First-principles data

r2SCAN+rVV10 predicts that the 3-cation-layer free-standing (100) slab of α-PbO₂-structured SnO₂ (Pbcn) (indexed on a 4.7 × 5.7 × 5.2 Å cell, bare) (remark: not checked against measurements) has an effective coordination number (ECN) in cation layer 1 from the surface, top and bottom averaged of 4.9 and an effective coordination number (ECN) in cation layer 2 from the surface, top and bottom averaged of 6.0. r2SCAN+rVV10 predicts that a free-standing (001) film of 6 cation layers cut from θ (C2/m) Al2O3 (indexed on a 11.8 × 2.9 × 5.6 Å cell, at -2% biaxial strain, bare) (remark: not checked against measurements) has an effective coordination number (ECN) in cation layer 1 from the surface, top and bottom averaged of 4.0. r2SCAN+rVV10 gives a free-standing rutile (P42/mnm) GeO₂(110) slab with 8 cation layers (bare) (remark: not checked against measurements) an effective coordination number (ECN) in cation layer 1 from the surface, top and bottom averaged of 5.3, an effective coordination number (ECN) in cation layer 2 from the surface, top and bottom averaged of 6.0, an effective coordination number (ECN) in cation layer 3 from the surface, top and bottom averaged of 6.0 and an effective coordination number (ECN) in cation layer 4 from the surface, top and bottom averaged of 6.0. r2SCAN+rVV10 predicts that a freestanding HfO₂ membrane with (201) faces and 8 cation layers, derived from the antipolar orthorhombic Pbca polymorph (indexed on a 10.0 × 5.2 × 5.0 Å cell, with 6 H2O taken up on each face per 74 Å² cell) (remark: not checked against measurements) has an effective coordination number (ECN) in cation layer 1 from the surface, top and bottom averaged of 6.3, an effective coordination number (ECN) in cation layer 2 from the surface, top and bottom averaged of 6.9, an effective coordination number (ECN) in cation layer 3 from the surface, top and bottom averaged of 6.9 and an effective coordination number (ECN) in cation layer 4 from the surface, top and bottom averaged of 6.85. r2SCAN+rVV10 predicts that a free-standing β-Ga₂O₃ (2̄01) slab (C2/m phase) with 6 cation layers (indexed on a 12.2 × 3.0 × 5.8 Å cell, 2×1 cell, with 2 × (O added as a peroxide) on each face per 45 Å² cell) (remark: not checked against measurements) has an effective coordination number (ECN) in cation layer 1 from the surface, top and bottom averaged of 4.6, an effective coordination number (ECN) in cation layer 2 from the surface, top and bottom averaged of 4.4 and an effective coordination number (ECN) in cation layer 3 from the surface, top and bottom averaged of 4.9. r2SCAN+rVV10 gives a free-standing rock-salt (Fm-3m) ZnO(110) slab with 10 cation layers (2×2 cell, with 3 H2O taken up on each face per 51 Å² cell) (remark: not checked against measurements) an effective coordination number (ECN) in cation layer 1 from the surface, top and bottom averaged of 4.4, an effective coordination number (ECN) in cation layer 2 from the surface, top and bottom averaged of 5.8, an effective coordination number (ECN) in cation layer 3 from the surface, top and bottom averaged of 6.0, an effective coordination number (ECN) in cation layer 4 from the surface, top and bottom averaged of 6.0 and an effective coordination number (ECN) in cation layer 5 from the surface, top and bottom averaged of 6.0. r2SCAN+rVV10 predicts that a free-standing (101) film of 8 cation layers cut from monoclinic (P21/c) ZrO2 (with 3 H2O taken up on each face per 42 Å² cell) (remark: not checked against measurements) has an effective coordination number (ECN) in cation layer 1 from the surface, top and bottom averaged of 6.2, an effective coordination number (ECN) in cation layer 2 from the surface, top and bottom averaged of 6.6, an effective coordination number (ECN) in cation layer 3 from the surface, top and bottom averaged of 6.6 and an effective coordination number (ECN) in cation layer 4 from the surface, top and bottom averaged of 6.6.